Computed values

PbSbAsO6 (P-31c), -2.4% biaxial strain in the (0001) plane / PBEsol / electron effective mass 0.35 m_e
α-sodium aluminate / PBEsol / electron effective mass 0.38 m_e
rhombohedral Ba2HgB2O6 (R-3m, #166) / PBEsol / electron effective mass 0.41 m_e
tetragonal CaCdHg6S8 (P-42m, #111), P = 8 GPa / GLLB-SC / electron effective mass 0.12 m_e
orthorhombic Hf3SiO8 (Immm, #71) / PBEsol / electron effective mass 0.79 m_e
rhombohedral Cd4BeTe5 (R3m, #160) / PBEsol / electron effective mass 0.08 m_e
molybdenum disulfide, sheet / LDA / electron effective mass 0.45 m_e
rhombohedral SnSi6Ge7 (R3, #146), +0.8% equibiaxial strain in (0001) / PBEsol (remark: doubtful) / electron effective mass 0.13 m_e
orthorhombic CSiO4 (Cmmm, #65) / PBE (remark: doubtful) / electron effective mass 0.49 m_e
trigonal GeBi3SbTe7 (P3m1, #156) / optB88-vdW / electron effective mass 0.13 m_e
trigonal Ga4PAs3 (P3m1, #156) / PBE / electron effective mass 0.04 m_e [experiment: GaP0.25As0.75 (alloy, F-43m): electron mass 0.15 m_e (5.7e+18 carriers per cm³, 300 K, n-type, reflectivity and Faraday rotation)]
monoclinic Ag4SiCO6 (C2, #5) / PBE / electron effective mass 0.55 m_e
Bi2SbAsSe3Te3, sheet, -2% biaxial strain in its plane / PBEsol / electron effective mass 0.10 m_e
rhombohedral Zn6S4TeSe (R3, #146) / PBEsol / electron effective mass 0.15 m_e
orthorhombic hafnium titanate (Pmn2_1, #31), P = 4 GPa / PBE (remark: doubtful) / electron effective mass 1.64 m_e
rhombohedral Li2TaNbO6 (R-3, #148) / PBEsol / electron effective mass 0.61 m_e
rutile TiO2 (P42/mnm), at 12 GPa / LDA (remark: doubtful) / electron effective mass 0.74 m_e [experiment: TiO2 (anatase, I41/amd) at ambient pressure: electron mass 1 m_e (single crystal)]
trigonal YScInN3 (P3m1, #156) / PBEsol / electron effective mass 0.50 m_e
cubic K2AuYCl6 (Fm-3m, #225), lattice fixed to that of K2AuSbCl6 / PBE (remark: doubtful) / electron effective mass 0.41 m_e
tetragonal HfZrS4 (P4/nbm, #125) / PBE / electron effective mass 0.57 m_e
Zr2S3Se (P3m1) / rev-vdW-DF2 / electron effective mass 0.68 m_e
tetragonal Cs2LiInCl6 (P4/mmm, #123) / PBEsol (remark: doubtful: the differences between the cells may be largely numerical noise or rounding) / electron effective mass 0.60 m_e
trigonal In3GaS4 (P3m1, #156) / PBE+D3(BJ) / electron effective mass 0.15 m_e
trigonal GaAlN2 (P3m1, #156) / optB86b-vdW / electron effective mass 0.23 m_e
AlIn4GaTe3Se3, sheet / r²SCAN / electron effective mass 0.17 m_e
cubic potassium hexafluoromolybdate(III) (Fm-3m, #225) / r²SCAN / electron effective mass 0.57 m_e
hexagonal Cs3AgO (P6_3/mmc, #194) / PBEsol / electron effective mass 0.59 m_e
cubic K3FeF6 (Fm-3m, #225) / PBEsol (remark: doubtful) / electron effective mass 9.09 m_e
monoclinic W4Se7S (Cm, #8) / mBJ (remark: doubtful) / electron effective mass 0.51 m_e
BiSeCl (Pnma) / PBE+D3(BJ) / electron effective mass 0.34 m_e
zircon-type BNbO4 / PBE / electron effective mass 6.15 m_e
Cs3LiGe4 (Pnma) / PBEsol (remark: doubtful) / electron effective mass 0.62 m_e